Calculated properties

We ran r2SCAN+rVV10 on the band of the bend of OH bonded to Si (mixed with the Si-O stretch of OH bonded to Si; one mode per cell) at the reacting site after the step O-H* + SiHCl3 → O-SiHCl2* + HCl on a-SiO2 with 4.1 surface OH sites per nm² (in-plane cell area of 1.5 nm²) (remark: not checked against measurements; one small patch, and a learned potential made the glass; the product may have lower forms) and found that its IR band intensity per simulation cell (electric field along the surface normal) is 85 km/mol.

When the band of the antisymmetric deformation of CH3 bonded to Si (2 modes per cell) at the reacting site after the step SiH3CH3(g) → SiH2CH3* + H* (at the two atoms of one dimer (bare Si and bare Ge)) on adsorbate-free Si(001)-(2x1) (in-plane cell area of 2.4 nm²) is calculated with DFT (PBEsol) (remark: not checked against measurements; the product may have lower forms), the IR band intensity per simulation cell (electric field along the surface normal) is 7.2 km/mol.

When the band of the umbrella of CH3 bonded to C (mixed with the wag of CH2 bonded to C and N; 3 modes per cell) at the reacting site after the step Ge-H* + Hf(NEtMe)4 → Ge-Hf(NEtMe)3* + HNEtMe on Ge(100)-(2×1)-H phase with all dimers doubly occupied as H–Ge–Ge–H (in-plane cell area of 1.3 nm²) is calculated with DFT (PBEsol) (remark: not checked against measurements; the product may have lower forms; rough, from few k-points), the in-plane infrared intensity I_x + I_y per cell is 9.4 km/mol.

When the band of the C-F stretch of CF bonded to C and two F (mixed with the skeletal bend at C bonded to C and three F; one mode per cell) at the reacting site after the step OH* + CF3COOH → O2CCF3* + H2O on hydroxylated m-HfO2(-111) surface (OH coverage: 2.3 nm⁻² terminal, 2.3 nm⁻² bridging) (in-plane cell area of 1.3 nm²) is calculated with rev-vdW-DF2 (remark: not checked against measurements; the product may have lower forms), the IR band intensity per simulation cell (electric field along the surface normal) is 36 km/mol.

When the band of the antisymmetric N-H stretch of NH2 bonded to Mo (mixed with the antisymmetric N-H stretch of NH2 bonded to Si; one mode per cell) at the reacting site after the step N-MoF5* + NH3 → N-MoF4(NH2)* + HF (earlier: MoF6 binds at N-H and loses F as HF; one surface proton had also moved) on β-Si3N4(0001) functionalized with NH2 at 6.0/nm² and NH at 6.0/nm² (in-plane cell area of 1.5 nm²) is calculated with rev-vdW-DF2 (remark: not checked against measurements; the product may have lower forms), the IR band intensity per simulation cell (electric field along the surface normal) is 5.2 km/mol.

When the band of the Si-Si stretch of SiH2 bonded to Si (one mode per cell) at the reacting site after the step Si2H6(g) → Si2H5* + H* (at the two atoms of one dimer (bare Si and bare Si)) on clean Si0.75Ge0.25(001)-2×1 (in-plane cell area of 2.4 nm²) is calculated with r2SCAN+rVV10 (remark: not checked against measurements; this method's intensities are noisy on Si and Ge, and weak ones by twofold or more; the product may have lower forms), the IR band intensity per simulation cell (electric field along the surface normal) is 1.2 km/mol.